Calculated properties

When SnAlSr [P3m1, #156] is calculated with DFT-LDA, the magnetic moment is 0.00 μB/atom.

We ran DFT (r2SCAN) on UNbO5 [P21/c] and found that its magnetic moment is 0.00 μB/atom.

We ran r²SCAN+rVV10 on Sc$_{2}$MgS$_{3}$ [Immm, #71] and found that its magnetic moment is 0.00 μB/atom.

When GaIn$_{3}$LiP$_{3}$TeS [P2, #3] is calculated with r²SCAN+rVV10, the magnetic moment is 0.00 μB/atom.

When Al$_{3}$Ba$_{2}$BS$_{8}$ [Pm, #6] is calculated with DFT (r2SCAN), the magnetic moment is 0.00 μB/atom.

When ZnIrTe [F-43m] is calculated with r²SCAN+rVV10, the magnetic moment is 0.00 μB/atom.

When CoAsS [Pca21] is calculated with r²SCAN+rVV10, the magnetic moment is 0.00 μB/atom.

When Ca4Tb2Pb2CO [P4/mmm] is calculated with DFT (r2SCAN) (remark: 4f moments left out), the magnetic moment is 0.00 μB/atom.

We ran vdW-DF-cx on Hg4Zn [I4/mmm] and found that its magnetic moment is 0.00 μB/atom.

We ran DFT (PBEsol) on HoCoNiB2 [I-4m2] (remark: 4f moments left out) and found that its magnetic moment is 0.00 μB/atom.

When Nb$_{3}$Al$_{5}$O$_{12}$ [P$\bar{3}$c1, #165] is calculated with DFT (r2SCAN), the magnetic moment is 0.00 μB/atom.

When BS [P$\bar{3}$m1, #164] is calculated with HSE06+D3, the magnetic moment is 0.00 μB/atom.

When VCr$_{2}$BaO$_{6}$ [Cmc2$_{1}$, #36] is calculated with r²SCAN+U, the magnetic moment is 0.00 μB/atom.

When K2NiF4-type RuBa$_{2}$O$_{4}$ [I4/mmm, #139] is calculated with DFT (r2SCAN) (remark: the magnetic order is undecided), the magnetic moment is 0.29 μB/atom.

When Sc$_{3}$N$_{2}$ [P$\bar{3}$m1, #164] is calculated with r²SCAN+D4, the magnetic moment is 0.00 μB/atom.

When ZnSb [P6$_{3}$/mmc, #194] is calculated with r²SCAN+rVV10, the magnetic moment is 0.00 μB/atom.

When NaPO$_{3}$ [P2$_{1}$/c, #14] is calculated with DFT (r2SCAN), the magnetic moment is 0.00 μB/atom.

We ran PBE0 on PbFCl-type NdOCl (remark: 4f moments left out) and found that its magnetic moment is 0.00 μB/atom.

We ran r²SCAN+U on InMnRb$_{6}$O$_{6}$ [P2$_{1}$, #4] (remark: the magnetic order is undecided) and found that its magnetic moment is 0.29 μB/atom.

We ran DFT (r2SCAN) on WZrLi$_{2}$N$_{4}$ [Pc, #7] and found that its magnetic moment is 0.00 μB/atom.

When SnTiO$_{3}$ [P6$_{3}$22, #182] is calculated with DFT (r2SCAN), the magnetic moment is 0.00 μB/atom.

When CaCuPt2O6 [Immm] is calculated with r²SCAN+U, the magnetic moment is 0.00 μB/atom.

When Al$_{2}$BiLaO$_{6}$ [R3, #146] is calculated with r²SCANh, the magnetic moment is 0.00 μB/atom.

When gamma-Ca$_{2}$GeO$_{4}$ is calculated with DFT (r2SCAN), the magnetic moment is 0.00 μB/atom.

We ran DFT (r2SCAN) on AlInZnO$_{4}$ [Cmcm, #63] and found that its magnetic moment is 0.00 μB/atom.

When Al$_{2}$Sc$_{2}$MgBaSi$_{2}$O$_{12}$ [C2, #5] is calculated with DFT (r2SCAN), the magnetic moment is 0.00 μB/atom.

When Be$_{4}$HgTe$_{4}$S [R3m, #160] is calculated with DFT (r2SCAN), the magnetic moment is 0.00 μB/atom.

When HfSiSe [P4/nmm, #129] is calculated with DFT (r2SCAN), the magnetic moment is 0.00 μB/atom.

We ran r²SCAN+rVV10 on CsLiBe2I3BrCl2 [C2] and found that its magnetic moment is 0.00 μB/atom.

When NbTiO$_{4}$ [P$\bar{1}$, #2] is calculated with r²SCAN+U, the magnetic moment is 0.00 μB/atom.

We ran r²SCAN+rVV10 on Nb2VPb5Te2 [P4/mmm] (remark: the magnetic order is undecided) and found that its magnetic moment is 0.01 μB/atom.

We ran r²SCAN+rVV10 on AuPtMg$_{2}$ [Fm$\bar{3}$m, #225] and found that its magnetic moment is 0.00 μB/atom.